## Sn3Zn3Se4Te2 in P3m1
PET-OMAD-S (machine-learned potential) results
formation energy: -0.3 eV/atom

## YNiAl4Si2 in R-3m
PET-OMat-S (machine-learned potential) results
formation energy: -0.4 eV/atom